crystal, symmetry, system, theory, remark, result
amorphous indium gallium zinc oxide with an atomic ratio of In:Ga:Zn = 2:1:2, -, "O atom (bonded to 3 In and 1 Ga; 2.97 Å from the defect) at interstitial H (charge -1; as a hydroxyl; nearest metals Zn at 2.4 Å, In at 2.5 Å, Zn at 2.7 Å, Zn at 2.7 Å and In at 2.9 Å)", HSE06 on r2SCAN geometries, "such values missed their lab check; a learned potential made the glass; metals trap two of the electrons, and in HSE06 such forms are almost never as stable as charge +1; includes a lasting rearrangement of the glass", electric quadrupole coupling constant C_Q of the O-17 nucleus 3.47 MHz
Ta, Im-3m, "Ta vacancy at the 1/2⟨111⟩ 71° mixed dislocation, Burgers vector 1/2⟨111⟩, line along ⟨111⟩, glide plane (110), one defect per 8.5 Å of line", PBEsol, the same calculation in r2SCAN missed its lab check, dislocation binding energy Eb (Eb > 0 means attraction) 1.99 eV
"SiCl4 adsorbed on fluorinated bixbyite Y2O3(111), with 3.1 bridging F per nm²", -, "coverage 0.52 per nm², intact", r2SCAN+rVV10, "not checked against measurements; at best metastable, as a reacted form is lower in r2SCAN+rVV10", ΔE_ads (negative means binding) -1.72 eV
gas-phase ion-pair formation e⁻ + ZrMeCl3 → ZrCl3⁺ + CH3⁻ + e⁻, -, -, B2GP-PLYP-D3(BJ)//ωB97X-D3(BJ), not checked against measurements, minimum energy thermochemically required for the reaction at 0 K 10.87 eV
the hcp Ru(0001) / Mo-terminated A15 Mo3Si(001) junction, -, "listed from the bottom up, matched at 15:4 surface cells, strained by up to 1.1%, each crystal's close-packed rows turned from the last one's by 14°", RPBE, the same calculation in r2SCAN missed its lab check; an idealized interface, Wad (Mo3Si on Ru) 4.34 J m-2
Cu2O(100) with 5.6 bridging OH per 100 Å² (model for the native oxide on copper), -, "WF6 adsorbed, 1.43 nm² cell", transition-state theory on rev-vdW-DF2//r2SCAN+rVV10, not checked against measurements, base-10 logarithm of the rate constant for desorption of the intact molecule in s⁻¹ at 150 °C 12.9
"H2O adsorbed on zinc-blende ZnS(110), with one H2S for each top Zn, a third of them split into SH and H", -, "coverage 0.82 per nm², intact", r2SCAN+rVV10, "the surface is metastable, as it has a lower form", E_def(surface) 0.12 eV; adsorbate strain energy (distortion/interaction analysis) 0.01 eV; interaction energy of the strained adsorbate and surface in the distortion/interaction analysis -0.64 eV; nonlocal dispersion contribution to the adsorption energy -0.09 eV; change in zero-point energy upon adsorption 0.08 eV; harmonic wavenumber of the highest-frequency adsorbate mode 3728 1/cm
otherwise H-terminated Si(001)-(2×1), -, "reaction SnCl2(g) → SnCl2* (addition to dangling bonds; the Sn atom bridges the two sites) at the two atoms of one dimer (bare Ge and bare Ge), 2.36 nm² cell", r2SCAN+rVV10, -, zero-point correction to the reaction energy (from the separated reactants to the product) 0.04 eV
4H-SiC, P63mc, "interstitial Si, net spin 0 μB at charge +4 and 1 μB at charge +3, in a metastable form at charge +3", DD-r2SCAN, "one charge is never the lowest (negative U); an unsure charge correction; such barriers missed their lab check, and real ones can be far lower", "activation barrier for capture of an electron at charge +4, Marcus model 1.07 eV; classical hole-capture energy barrier from the crossing of the configuration-coordinate curves, initial charge +3 0.88 eV; Marcus barrier for valence-band hole capture by the +3 charge state 1.82 eV"
hydroxylated α-cristobalite SiO2(101) with 4.9 single silanols per nm², -, "reaction O-Mo(NtBu)2(NMe2)* + H2S → O-Mo(NtBu)2(SH)* + HNMe2 (co-reactant's ligand exchange; following O-H* + Mo(NtBu)2(NMe2)2 → O-Mo(NtBu)2(NMe2)* + HNMe2; the grafted Mo is bonded to one O of the surface), 1.63 nm² cell", transition-state theory on RPBE//r2SCAN+rVV10, r2SCAN+rVV10 missed its lab check on barriers; the products lie above the transition state, "log₁₀ of the rate of crossing the barrier from the gas, per free site, in s⁻¹, at p = 1 Torr and T = 100 °C -2.5; log₁₀ of the rate of crossing the barrier from the gas, per free site, in s⁻¹, at p = 1 Torr and T = 200 °C -1.6; log₁₀ of the rate of crossing the barrier from the gas, per free site, in s⁻¹, at p = 1 Torr and T = 300 °C -1.0; log₁₀ of the rate of crossing the barrier from the gas, per free site, in s⁻¹, at p = 1 Torr and T = 400 °C -0.5"
SrAuSi3 (strontium gold silicide), "I4mm, no. 107", r2SCAN structure, HSE06 + Boltzmann transport with a constant mean free path, the same calculation in r2SCAN missed its lab check; so anisotropic that a polycrystal's value can lie far from the mean, effective carrier density derived from the magnitude of the averaged Hall coefficient at 295 K 0.727 ×10²² cm⁻³; carrier Hall mobility normalised to a mean free path of 1 nm at 295 K 4.60 cm2/V·s
"Si(100)-(2×1), with one Cl on each dimer atom", -, "etch step (*Si)2(*SiCl)SiCl + HF(g) → (*Si)2(*SiCl)SiF + HCl(g) (HF replacing Cl), 1.18 nm² cell", r2SCAN+rVV10, -, length of the newly formed Si–F bond in the product 1.60 angstrom